[r2SCAN] In2GaAlP4 (I-42m): average volume per atom = 23 Å³ per atom